Calculated properties

At the HSE06+D3 level, a 2D slab of B₂S₂O₉ [C2] (1-layer slab) shows a CBM depth below vacuum of 1.53 eV.